formula  space group  system  method  N(E) within ~0.4 eV of EF [states/eV per atom]
Ba5LaO6  C2/m, #12  neutral missing barium atom (site 3 of 3), 36-atom supercell  r2SCAN+D3(BJ)-ATM  0.116